With r2SCAN on r2SCAN+rVV10 geometries, we obtain for a surface Mo atom (bonded to O and 10 Mo, and to Cl of the adsorbate; 1.1 Å below the adsorbate-free surface's top heavy atom; one of 4 alike) beside reacted TiCl4 (split into Cl2Ti (on Mo and O) and 2 × Cl (on Mo)) on half-monolayer (2×1) phase of O in triply coordinated sites on Mo(110) (adsorbed at a surface density of 0.89 × 10¹⁴ per cm²) (remark: other products may be lower) a Bader charge of Mo (ground state) of 0.36 e, a Bader charge of Mo (with the core hole, counting its charge) of -0.09 e and a range of the initial-state Mo 3d5/2 shifts over the like atoms (highest less lowest) of 0.14 eV.